Calculations on GeIn2PdTe5 (space group P1, no. 1) with r²SCAN+rVV10 yield a formation energy of -0.28 eV/atom.
Calculations on PtS4Sb2 (space group C2/m, no. 12) with r²SCAN+rVV10 yield a formation energy of -0.29 eV/atom.
Calculations on In2SnO2 (space group Pbcm) with r²SCAN+rVV10 yield a formation energy of -1.24 eV/atom.
With r²SCAN, we obtain for MoNb5Sb2 (space group P-4m2, no. 115) a formation energy of -0.32 eV/atom.
With r²SCAN, we obtain for CaZn3S4 (space group Cmc21) (no spin) a formation energy of -1.32 eV/atom.
Calculations on AlCaSn5 (space group R3m, no. 160) with r²SCAN yield a formation energy of -0.13 eV/atom.
With r²SCAN+U, we obtain for BaFe4O7 (space group P6_3/m, no. 176) a formation energy of -1.99 eV/atom.
With r²SCAN, we obtain for C2Mo3Tc (space group P2_1, no. 4) a formation energy of -0.08 eV/atom.
With r²SCAN+U, we obtain for AlCu2FeO5 (space group P-1, no. 2) a formation energy of -1.75 eV/atom.
With r²SCAN, we obtain for CrNiSi2 (space group Pnma, no. 62) a formation energy of -0.28 eV/atom.
Calculations on Br2FMo (space group C2/c, no. 15) with r²SCAN+U+rVV10 yield a formation energy of -1.40 eV/atom.
With r²SCAN+U+rVV10, we obtain for Bi2VO4 (space group P2/m) a formation energy of -1.62 eV/atom.